Simulation summary

gaseous AuMe(PH3), name: methyl(phosphine)gold by ωB97X-D3(BJ) -> Au–C interatomic distance 2.065 Å, Au–P interatomic distance 2.282 Å, θ(C–Au–P) 180 deg